Computed values

Calculations on a Ga vacancy with added H near the interface of amorphous HfO2 on amorphous InGa3Zn2O8 (3.0 Å into the amorphous InGa3Zn2O8 from interface 1) with HISS (remark: one site in one model; includes a wider rearrangement of the stack; not checked against measurements) yield a dissociation energy for release of a free H atom, defect charge q = 0 in both initial and final states of 4.07 eV, a dissociation energy for release of a free H atom, defect charge q = -1 in both initial and final states of 3.79 eV and a binding energy of H relative to a free H atom (positive if bound), Fermi level at the CBM of amorphous InGa3Zn2O8 of 3.36 eV.
Calculations on a Si dangling bond (backed by three O) with added H near the interface of SiO2 on Si(001) (model 4) (at a depth of 3.8 Å in amorphous SiO2 from interface 1) with r2SCAN (remark: one site in one model; a lower structure may be missing; the same calculation in HSE06 missed its lab check) yield a dissociation energy for release of a free H atom, defect charge q = 0 in both initial and final states of 4.27 eV, a dissociation energy to release a free H atom with the Fermi level at the VBM of Si (positive if bound) of 3.42 eV, a hydrogen binding energy referenced to the free atom for a Fermi level in the middle of the silicon band gap (positive when bound) of 3.80 eV and a binding energy referenced to a single H atom in vacuum (n-type limit with EF at the Si CBM, positive for exothermic binding) of 4.18 eV.